DFT results

gas-phase reaction between HfI4 and GeH2 yielding the insertion product Hf(GeH2I)I3 | ωB97X-D3(BJ) (remark: the bond is only partly broken in the product) | Hirshfeld charge on Hf in the product 0.32 e | Hirshfeld charge on Ge in the product 0.15 e